{"formula": "unmodified copper (111)", "case": "ordered monolayer of the thiol C2H6S (R-SH → RS* + ½ H2, R = ethyl), coverage 5.21 molecules nm⁻², 2 per surface cell", "xc": "rev-vdW-DF2", "remark": "without the metal adatoms that real thiolates bind", "mean number of adsorbate–substrate bonds [per molecule]": 2.5, "average S(molecule)–Cu(surface) bond distance [Å]": 2.33}